Simulation summary

[DFT (r2SCAN)] tetragonal AlPt3 in P4/mbm: interband part of Im ε(ω) at a photon energy of 0.5 eV = 55, interband part of Im ε(ω) at a photon energy of 0.75 eV = 50, interband part of Im ε(ω) at a photon energy of 1 eV = 36, interband part of Im ε(ω) at a photon energy of 1.25 eV = 26, interband part of Im ε(ω) at a photon energy of 1.5 eV = 23, interband part of Im ε(ω) at a photon energy of 2 eV = 31
[r2SCAN+rVV10] Pb2Se4U in Pbam: average net Bader charge per Pb atom = 0.97 e, average net Bader charge per U atom = 1.98 e, average net Bader charge per Se atom = -0.98 e